First-principles data

Q: What does rev-vdW-DF2 give for SiI<sub>4</sub> on the mixed cobalt/silicon-terminated CoSi<sub>2</sub> (110) surface (remark: this method missed its lab check on binding energies)?
A: The ΔG<sub>ads</sub> (harmonic approximation, 200 °C, 10 Pa) is 0.04 eV, the ΔG<sub>ads</sub> (harmonic approximation, 300 °C, 10 Pa) is 0.29 eV and the ΔG<sub>ads</sub> (harmonic approximation, 400 °C, 10 Pa) is 0.55 eV.

Q: What does rev-vdW-DF2 give for MoO<sub>2</sub>(acac)2* → MoO(acac)2* + O* on Mo(110) with 14.3 Zn/nm² preadsorbed (1.75 nm² cell, acac: acetylacetonate) (remark: this method missed its lab check on clean surfaces' barriers; it binds differently on the clean surface)?
A: The transition-state energy relative to that on the clean surface, both referenced to the gas phase is 5.48 eV.

Task: estimate the r2SCAN+rVV10 result for the reaction HBr(g) → HBr(surface, split or whole) on initially bare MgO(100), after adsorbing 11.4 HBr per nm² (1.41 nm² cell) (remark: not checked against measurements; a rebuilt layer, which a real surface needn't reach).
Answer: mean differential reaction energy over the coverage step from 8.5 per nm² to this coverage -0.66 eV

Q: What does PBEsol at r2SCAN's lattice give for a silicon-for-gallium substitution next to a gallium vacancy defect (SiGa–VGa) in zinc-blende GaP (charge 0, Cs symmetry, local vibrational mode: the highest of 4, mainly a stretch of P-Si) (remark: the ground state's spin is unsure)?
A: The ω<sub>harm</sub> (64-site cell, 1 k-point) is 459 cm-1.

Task: estimate the r2SCAN ΔSCF result for a Zn atom (neighbours O at 1.95, 1.97 and 1.98 Å; H at 1.65 Å; nearest metal In at 2.87 Å; 1.64 Å from the defect) at interstitial H (charge -1; as H on metal; nearest metals Zn at 1.6 Å, In at 2.2 Å, Zn at 2.4 Å, Zn at 3.1 Å and In at 3.3 Å) in a-In-Zn-O (cation ratio In:Zn = 1:2) (remark: not checked against measurements; a learned potential made the glass; usually not the lowest form at this charge; without the cell's charged background, about 0.2 eV higher per unit of positive charge).
Answer: XPS chemical shift ΔE<sub>b</sub> of the Zn 2p level relative to its mean in the defect-free film -0.33 eV

Q: What does TASK give for an N vacancy near the interface of amorphous Al2O3 on amorphous Si3N4 (1.2 Å into the amorphous Si3N4 from interface 2, at a site bonded to 3 Si) (remark: one site in one model; shallow levels aren't counted; the defect moves or rebonds away from this site)?
A: The equilibrium trap charge state with E<sub>F</sub> at E<sub>v</sub> of a-Si<sub>3</sub>N<sub>4</sub> is 1 e and the charge state of lowest formation energy at the conduction band minimum of amorphous Si<sub>3</sub>N<sub>4</sub> is -1 e.

Q: What does PBEsol ΔSCF on r2SCAN+rVV10 geometries give for a surface Cu atom (bonded to O, and to Cl of the adsorbate; 0.5 Å below the adsorbate-free surface's top heavy atom) beside reacted AlMe2Cl (split into CH3AlCl (on Cu and O) and CH3O (with O from the slab, with no bond to the surface)) on bare Cu2O(111) (coverage 0.81 per nm²) (remark: its lab check passed, but had no case like this; another termination may be more stable; the surface is metastable, as it has a lower form; other products may be lower; less sure for a transition metal in a compound)?
A: The Cu 2p3/2 chemical shift referenced to the substrate's own Cu 2p3/2 line is 0.47 eV.

Task: estimate the hybrid DFT (HSE06) result for B on Si's site next to Mg on Si's site in alpha-quartz SiO2 (P3221) (in its lowest form at each charge) (remark: the supercell may bias an open shell's anisotropy; not checked against measurements).
Answer: P<sub>min</sub> (q = 0), lowest principal value of the elastic dipole tensor P<sub>ij</sub> (P > 0 for expansion) -8.0 eV, intermediate principal elastic dipole component, charge 0 (sign convention: positive = expansive) -0.4 eV and largest eigenvalue of the defect force-dipole tensor at charge 0 (positive when the defect expands the lattice) 7.5 eV

Task: estimate the harmonic transition-state theory on RPBE//rev-vdW-DF2 result for the reaction Ni(EtCp)2* → Ni(EtCp)* + (EtCp)* on Al/Ni-terminated NiAl(110) precovered with 21.9 Ni per nm² (1.64 nm² cell) (remark: may include the slab's own magnetism; the program warned about an electronic state; the path may rise further; only an estimate, as no saddle converged; may be too fast, as any rise to the separated fragments isn't counted).
Answer: log10 of the reaction probability per gas-surface collision at 300 °C -14.2

Task: estimate the r2SCAN+rVV10 result for Zn and W co-doped wurtzite GaN (37.5% and 12.5% of cation sites, respectively) (stress-free, one quasi-random Ga24Zn18W6N48 cell).
Answer: Ga effective coordination number 3.7, average bond length l<sub>av</sub> of Ga 1.935 angstrom, Zn effective coordination number 3.6, average bond length l<sub>av</sub> of Zn 2.005 angstrom, W effective coordination number 3.9 and average bond length l<sub>av</sub> of W 1.877 angstrom

Q: What does hybrid DFT (HSE06) give for H_i near the interfaces of the ZrO<sub>2</sub>/SiO<sub>2</sub>/Si(001) stack (1.4 Å into the amorphous SiO2 from interface 2, the first interface of SiO2 with ZrO2, bonded to 1 O at charge +1, bonded to 3 Zr at charge -1) (remark: one site in one model; its depth differs with its charge; this method missed its lab check)?
A: The Fermi energy relative to the Si VBM at which charge states +1 and -1 are equally stable is 0.93 eV, the depth of the (+1/-1) transition level below the Si conduction band edge is 0.19 eV, the +1/-1 CTL referenced to the VBM of amorphous SiO<sub>2</sub> is 4.51 eV, the energy from the +1/-1 transition level up to the amorphous SiO<sub>2</sub> CBM is 2.96 eV, the +1/-1 CTL referenced to the VBM of amorphous ZrO<sub>2</sub> is 4.03 eV and the energy from the +1/-1 transition level up to the amorphous ZrO<sub>2</sub> CBM is 1.04 eV.

Q: What does DFT (PBEsol) give for orthorhombic PtSi (No. 62) (MnP-type structure, axes b < a < c, in shear on (101) along [010], other stresses relaxed) (remark: not checked against measurements; in r2SCAN the structure is unstable, or nearly so, even before it's strained; earlier instabilities weren't tested)?
A: The critical engineering shear strain at the stress peak is 17.5 %.

Task: estimate the r2SCAN+rVV10 result for a free-standing (110) film of 6 cation layers cut from tetragonal (P42/nmc) HfO2 (indexed on a 3.6 × 3.6 × 5.2 Å cell, with 2 NH3 taken up on each face per 26 Å² cell) (remark: not checked against measurements; it may have no barrier to the lower form; only metastable).
Answer: surface energy σ (mean of both faces, relative to the crystal and free NH3 at 0 K) 0.99 J m-2, excess energy over the bulk monoclinic (P21/c) polymorph and free NH<sub>3</sub> molecules at 0 K 396.5 meV per cation and E − E<sub>min</sub> (E<sub>min</sub>: lowest energy found for this film) 240 meV per cation

Task: estimate the RPBE ΔSCF on r2SCAN+rVV10 geometries result for a Hf atom (in C6H18HfN3; bonded to 3 N, and to 3 N of the surface) of the adsorbed product of the step N-H* + Hf(NMe2)4 → N-Hf(NMe2)3* + HNMe2 on θ-TaN(0001), with a full layer of NH in the places of the next N (coverage 1.12 per nm²) (remark: not checked against measurements; an idealized termination; the program warned about the relaxation's electronic state; the slab is probably too thin, so it may be 0.4 eV off; the product may have lower forms; less sure for a transition metal in a compound).
Answer: ΔBE Hf 4f7/2 + φ (ref. Hf bonded to 4 N in gaseous Hf(NMe2)4, φ of the adsorbate-free surface) -2.29 eV

Q: What does HSE06 on r2SCAN geometries give for a Ga atom (bonded to 4 O; 3.16 Å from the defect) at an O vacancy holding one H (charge +1; as H on metal; the missing O was bonded to 1 Ga and 2 Zn; nearest metals Ga at 1.7 Å, Zn at 1.9 Å, Zn at 2.1 Å, Ga at 3.2 Å and Zn at 3.2 Å) in a-Ga-Zn-O (cation ratio Ga:Zn = 1:5) (remark: such values missed their lab check; a learned potential made the glass; the sign means little, as η is near 1)?
A: The ⁷¹Ga quadrupolar coupling constant C_Q is -9.1 MHz.

Q: What does DLPNO-CCSD(T)/CBS//B3LYP-D4 plus ωB97M-V/SMD solvation give for the Si-C hydrolysis step in acidic wet etching of low-k OSG (modeled by the Si(OH)<sub>3</sub>-CH<sub>3</sub> cluster) with aqueous H<sub>3</sub>O⁺ (4 further explicit waters, etchant at 1 mol/L, dissociative path) (remark: this method missed its lab check; a structure keeps a stray imaginary mode; probably too high, as the hydronium must stay beside the bond)?
A: The Gibbs energy of the first transition state relative to the separated reactants (Si-C breaks and H transfer, 25 °C) is 175.5 kJ/mol.

Q: What does TASK on r2SCAN geometries give for ZnO (P63mc) with Ce on 2.08% of the Zn sites (8.8×10²⁰ cm⁻³) (periodic array of neutral dopants, at the undoped r2SCAN lattice, site symmetry m, no spin-orbit coupling) (remark: the same calculation in HSE06 missed its lab check; another form is close in energy, and other methods may prefer it; the relaxation didn't fully converge)?
A: The calculated shift in bandgap energy from the undoped to the doped crystal (host-like band edges) is 0.011 eV.

Task: estimate the DFT (r2SCAN) result for Cu on Si's site at the Si core of the Frank partial of vacancy type in hexagonal CSi (No. 186) (4H polytype, Burgers vector 1/4[0001], line along ⟨11-20⟩, fault plane (0001), lowest core structure found, one defect per 12.3 Å of line) (remark: not checked against measurements).
Answer: Fermi level above the bulk VBM at which the defect at the core changes between charge states 0 and -1 1.10 eV, ε(+1/0) − E<sub>VBM</sub> in the bulk 0.01 eV, ε(0/-1) − E<sub>VBM</sub> in the bulk 0.97 eV, ε(-1/-2) − E<sub>VBM</sub> in the bulk 1.63 eV and ε(-2/-3) − E<sub>VBM</sub> in the bulk 2.35 eV

Q: What does r2SCAN+rVV10 give for a surface Ta atom (bonded to 10 Ta, and to Cl and Al of the adsorbate; 0.1 Å above the adsorbate-free surface's top heavy atom; one of 2 alike) beside the adsorbed product of the step AlCl3 → AlCl2* + Cl* on adsorbate-free Ta (110) facet (coverage 0.81 per nm²) (remark: the product may have lower forms)?
A: The length of the shortest tantalum–tantalum bond is 2.80 angstrom, the Ta-Ta bond length (max) is 3.32 angstrom, the d(Ta–Cl_ads) is 2.67 angstrom and the d(Ta–Al_ads) is 3.05 angstrom.

Task: estimate the B3LYP-D4/C-PCM result for the first transition state in the aqueous cleavage of the Si-Si bond of SiF<sub>3</sub>-SiH<sub>2</sub>F (a cluster model of silicon) by water (3 further explicit waters, in pure water, associative path; at this point: Si-O forms and H transfer).
Answer: Si–Si(leaving group) distance 2.351 angstrom, magnitude of the imaginary vibrational frequency 168 cm-1, length of the partially formed Si-O bond 2.305 angstrom and ∠(incoming group···central atom–leaving group) 177 °

Q: What does DD-PBE0 on HSE06 geometries give for a tantalum-for-gallium substitution (TaGa) in zinc-blende AsGa (No. 216) (charge +1, spin 1/2, about D2d symmetry, nucleus: Ga with 4 As at 2.45 Å, 8.02 Å from the atom with the most spin, mean of 8 alike)?
A: The integrated spin magnetization in the atom's Voronoi volume is 0.001 electrons.

Task: estimate the rev-vdW-DF2 result for the dissociation of adsorbed CFO into adsorbed CO and F on Rh(100) (remark: this method missed its lab check; the saddle is mainly another motion than the bond's breaking).
Answer: E<sub>TS</sub> − E<sub>IS</sub>, with the adsorbed reactant as initial state 0.52 eV

Q: What does DFT (r2SCAN) give for Ag on C's site in Si2CN4 (Aea2)?
A: The d<sub>min</sub>(Ag–N), q = -3 is 2.07 angstrom and the Ag displacement from the ideal lattice site, charge state -3 is 0.79 angstrom.

Q: What does r2SCAN molecular dynamics give for a recoiling O atom in InGaZnO4 (layered, Ga/Zn-ordered structure, axes b < a < c, bonded to 3 In and 1 Zn, 182-atom cell at 0 K, kicked along [-0.74 1 -0.52], 51° from pointing at a bonded neighbour, on a line that passes 0.7 Å from the Ga atom 3.8 Å ahead, one trajectory after a recoil of 17.2 eV) (remark: may be off, as a trajectory didn't conserve energy well)?
A: The PKA kinetic energy at t = 3.12 fs is 16.16 eV, the PKA kinetic energy at t = 3.91 fs is 15.65 eV, the PKA kinetic energy at t = 5.49 fs is 14.51 eV, the PKA kinetic energy at t = 8.8 fs is 12.46 eV, the PKA kinetic energy at t = 12.37 fs is 10.70 eV and the PKA kinetic energy at t = 18.28 fs is 7.25 eV.

Q: What does ωB97M-V/C-PCM//B3LYP-D4 give for the reaction of water with Si(SiH<sub>3</sub>)<sub>3</sub>-F (a cluster model for silicon previously etched with a halogen) that breaks the Si-F bond in aqueous solution (6 further explicit waters, in pure water, associative path) (remark: this method missed its lab check; in ωB97M-V/SMD it lies below a neighboring minimum, so is no barrier from that side)?
A: The ΔG<sub>TS1</sub> referenced to the separate reactants (Si–O bond making and H transfer, T = 25 °C) is 62.5 kJ mol⁻¹.

Task: estimate the optB88-vdW//rev-vdW-DF2 result for the CHC adlayer on the Al-terminated Ni<sub>2</sub>Al<sub>3</sub>(10-11) surface (1.21 nm² cell) (remark: not checked against measurements; at best metastable in rev-vdW-DF2).
Answer: integral formation energy per adsorbate at 7.4 nm⁻², CH<sub>4</sub>(g)/H<sub>2</sub>(g) references 3.27 eV and integral formation energy per adsorbate at 8.3 nm⁻², CH<sub>4</sub>(g)/H<sub>2</sub>(g) references 3.38 eV

Q: What does DFT (r2SCAN) give for the 36 In atoms in amorphous mixed oxide of indium, gallium and zinc in the atomic proportions 3:2:1 (defect-free, quenched sample 7) (remark: not checked against measurements; a learned potential made the glass)?
A: The standard deviation of per-atom In 1s binding-energy shifts in the initial-state approximation is 0.31 eV, the minimum minus mean In 1s binding energy in the initial-state approximation is -0.82 eV and the highest initial-state In 1s binding energy minus the mean for the same atoms is 0.49 eV.

Q: What does RPBE//r2SCAN+rVV10 give for the etch step ClF(g) → Cl (on the site's own Si) + F (on a further Si and a further Si), with the surface's Si-Si parted (the first reaction of ClF near the Si-Si dimer bond of (*Si)2(*SiF)SiF) on Si(100)-(2×1), with one F on each dimer atom (1.18 nm² cell) (remark: not checked against measurements)?
A: The product energy relative to the separated reactants is -2.81 eV.

Q: What does rev-vdW-DF2//r2SCAN+rVV10 give for the etch step *NH2 + *NH → *N + NH3(g) (NH3 forming from NH2 and a neighbouring NH; once the site has reacted with 3 HF) on clean (100) surface of ZrN (1.36 nm² cell) (remark: not checked against measurements; a higher saddle may lie on the way; its electronic state is in doubt; the initial surface may have a lower form; the saddle covers only a later part of the step)?
A: The E<sub>a</sub> is 0.61 eV.

Task: estimate the PBE0-D3(BJ)/SMD//B3LYP-D4 with 12 explicit outer waters result for the aqueous equilibrium [Hg(C2O4)(H2O)3] + C2O4²⁻ ⇌ [Hg(C2O4)2(H2O)3]²⁻ (ligand, in any protonation state: oxalate) (remark: the same calculation in ωB97M-V/SMD missed its lab check; the method's mean absolute error on like measurements is 3.3 log units).
Answer: base-10 logarithm of the binding constant K at 25 °C 2.1

Task: estimate the DFT (r2SCAN) result for a cobalt-for-yttrium substitution (CoY) in cubic O<sub>3</sub>Y<sub>2</sub> (No. 206) (on the Y site with 6 O neighbours at a mean 2.28 Å, net spin 3 μB at charge -1 and 2 μB at charge -2, in a metastable form at charge -1) (remark: one vibration describes it poorly; such values missed their lab check).
Answer: dimensionless Huang–Rhys coupling constant S for the defect relaxing in charge state -1 from its charge -2 geometry 52, 1D effective phonon energy ħΩ, charge -1, -1/-2 CCD 22 meV and 1D effective phonon energy ħΩ, charge -2, -1/-2 CCD 20 meV

Task: estimate the transition-state theory on RPBE//r2SCAN+rVV10 result for the reaction CH3* + H* → CH4(g) (recombinative desorption) at two bonded surface atoms (Ga-CH3 and N-H) on otherwise uncovered (110) surface of GaAs (1.35 nm² cell) (remark: r2SCAN+rVV10 missed its lab check on barriers).
Answer: log10 of the rate constant in s⁻¹ at 400 °C -0.9, log10 of the rate constant in s⁻¹ at 550 °C 1.6 and log10 of the rate constant in s⁻¹ at 700 °C 3.4